formula & symmetry & method & result \\
\hline
monoclinic AlIn$_2$Mg$_6$ & C2/c & r2SCAN & average Bader volume of Mg 9.5 Å3; average Bader volume of In 46.9 Å3; average Bader volume of Al 47.9 Å3 \\
NbPt4Zn3 & P4/mmm & r2SCAN & average Bader volume of Nb 12.9 Å3; average Bader volume of Pt 18.4 Å3; average Bader volume of Zn 10.2 Å3 \\
triclinic NH$_4$BeCl$_3$ & P1 & r2SCAN+rVV10 & average Bader volume of N 15.5 Å3; average Bader volume of H 3.1 Å3; average Bader volume of Be 1.8 Å3; average Bader volume of Cl 30.9 Å3 \\
rhombohedral Zn$_2$BiTlCl$_8$ & R$\bar{3}$ & r2SCAN+rVV10 & average Bader volume of Tl 33.1 Å3; average Bader volume of Bi 20.2 Å3; average Bader volume of Zn 12.4 Å3; average Bader volume of Cl 29.5 Å3 \\
K2RuCl2F4 & C2/m & r2SCAN & average Bader volume of K 20.8 Å3; average Bader volume of Ru 11.2 Å3; average Bader volume of Cl 35.1 Å3; average Bader volume of F 16.4 Å3 \\
tetragonal Pt$_5$Ca$_2$P$_2$ & P4/mmm & r2SCAN & average Bader volume of Ca 11.3 Å3; average Bader volume of Pt 19.6 Å3; average Bader volume of P 14.5 Å3 \\
orthorhombic tungstyl chloride (WO$_2$Cl$_2$) & Pmc2$_1$ & r2SCAN+rVV10 & average Bader volume of W 9.7 Å3; average Bader volume of O 14.3 Å3; average Bader volume of Cl 32.3 Å3 \\
orthorhombic LuK$_3$Si$_3$O$_9$ & Pmn2$_1$ & r2SCAN & average Bader volume of K 20.4 Å3; average Bader volume of Lu 11.8 Å3; average Bader volume of Si 2.8 Å3; average Bader volume of O 17.7 Å3 \\
tetragonal CdHf$_2$ & I4/mmm & r2SCAN & average Bader volume of Hf 19.7 Å3; average Bader volume of Cd 24.6 Å3 \\
KPH4 & Cmcm & r2SCAN & average Bader volume of K 23.8 Å3; average Bader volume of P 34.0 Å3; average Bader volume of H 11.1 Å3 \\
orthorhombic Ga$_2$CuPd$_2$La & Cmmm & r2SCAN & average Bader volume of La 22.0 Å3; average Bader volume of Pd 20.3 Å3; average Bader volume of Cu 14.7 Å3; average Bader volume of Ga 14.7 Å3 \\
monoclinic TaBaTlSe$_4$ & P2$_1$/m & r2SCAN+rVV10 & average Bader volume of Tl 32.3 Å3; average Bader volume of Ba 27.9 Å3; average Bader volume of Ta 15.8 Å3; average Bader volume of Se 37.6 Å3 \\
triclinic C$_9$H$_{10}$NO$_{12}$Pr & P$\bar{1}$ & r2SCAN+rVV10 & average Bader volume of N 12.2 Å3; average Bader volume of H 2.1 Å3; average Bader volume of Pr 16.3 Å3; average Bader volume of C 7.0 Å3; average Bader volume of O 16.3 Å3 \\
Hg2CdTe2S & Cmc21 & r2SCAN+rVV10 & average Bader volume of Hg 28.3 Å3; average Bader volume of Cd 22.8 Å3; average Bader volume of Te 39.7 Å3; average Bader volume of S 28.6 Å3 \\
orthorhombic Ga$_2$Ir & Cmcm & r2SCAN & average Bader volume of Ir 20.5 Å3; average Bader volume of Ga 12.7 Å3 \\
tetragonal ZnRh$_2$Ni & I$\bar{4}$m2 & r2SCAN & average Bader volume of Ni 11.0 Å3; average Bader volume of Rh 14.9 Å3; average Bader volume of Zn 10.3 Å3 \\